Computed values

| Formula | Symmetry | System | Theory | WF [eV] |
|---|---|---|---|---|
| Mn₃Ni₂Zn(110) slab | P4/mmm, tetragonal | - | r2SCAN meta-GGA | 4.52 |
| Mg₅In₂Ga(411) slab | I4/mcm, tetragonal | - | DFT-LDA | 3.90 |
| Zr₂S(101̄1) slab | P6₃/mmc, hexagonal | - | r2SCAN meta-GGA | 3.90 |
| GdMnCu₄(201) slab | Cmmm, orthorhombic | - | r2SCAN meta-GGA | 3.69 |
| CoNi₂Pt(111) slab | P4/mmm, tetragonal | - | r2SCAN meta-GGA | 4.94 |
| ScSi (scandium monosilicide) | Pnma, orthorhombic | (211) facet | r2SCAN meta-GGA | 3.78 |
| Sc₄Ge₂O₄Te(001) slab | I4/mmm, tetragonal | - | r2SCAN meta-GGA | 5.76 |
| CsCl-type CaPd(221) slab | - | - | r2SCAN meta-GGA | 3.02 |
| LiCu₂S₂(102) slab | I4̄2d, tetragonal | - | r2SCAN meta-GGA | 4.99 |
| CaIn₄Pb₄(100) slab | I4/mmm, tetragonal | - | r2SCAN meta-GGA | 3.81 |
| Pb₄Bi₃(145̄2) slab | P6₃/m, hexagonal | - | r2SCAN+rVV10 | 3.92 |
| Sc₂NbB₅(110) slab | Pmma, orthorhombic | - | r2SCAN meta-GGA | 3.78 |
| TaGe2 | P6222 | (10-10) surface | r2SCAN meta-GGA | 4.27 |
| K₃W₂O₇(001) slab | I4/mmm, tetragonal | - | r2SCAN+rVV10 | 1.26 |
| Sc₂SnTe(101̄7) slab | R3̄m, rhombohedral | - | r2SCAN+rVV10 | 4.36 |
| Ti4N5 | I4/m | (001) surface | r2SCAN meta-GGA | 3.85 |
| ReB2-type ruthenium diboride(213̄0) slab | P6₃/mmc, hexagonal | - | r2SCAN+rVV10 | 5.15 |
| BaPt₃Zn₂(303̄1) slab | P6/mmm, hexagonal | - | r2SCAN meta-GGA | 3.64 |
| NbFeRuAl | P4/nmm | (113) surface, no spin | r2SCAN meta-GGA | 4.20 |
| GdFeNi₂Cu₂(131) slab | Cmmm, orthorhombic | - | r2SCAN meta-GGA | 4.00 |
| Mg₆Pd₃Sn(111̄) slab | C2/c, monoclinic | - | r2SCAN meta-GGA | 3.96 |
| Ti₅SnTe₂(321) slab | I4/mcm, tetragonal | - | r2SCAN+rVV10 | 4.11 |
| Ni₁₃O₁₄(101̄1) slab | R3̄, rhombohedral | - | r2SCAN meta-GGA | 5.06 |
| Ni3Be4Si2 | R3m | (11-20) surface, no spin | DFT (PBEsol) | 5.05 |
| Pd4ZnAl3 | P4/mmm | (111) surface | r2SCAN meta-GGA | 4.64 |
| MnNiAs(111) slab | P4/nmm, tetragonal | - | r2SCAN meta-GGA | 4.56 |
| CsNdCuTe₃(010) slab | Cmcm, orthorhombic | - | r2SCAN+rVV10 | 2.83 |
| NbTe₅(041) slab | Cmcm, orthorhombic | - | r2SCAN+rVV10 | 4.44 |
| Fe₂Rh(105) slab | I4/mmm, tetragonal | - | r2SCAN meta-GGA | 4.35 |
| Ti₅N₂(211̄) slab | C2/c, monoclinic | - | r2SCAN meta-GGA | 3.21 |
| ordered Cs₀.₅K₀.₅ZnAs(0001) slab | P3̄m1, trigonal | - | r2SCAN+rVV10 | 1.21 |
| C15 GdCo₂(210) slab | - | - | r2SCAN meta-GGA | 3.21 |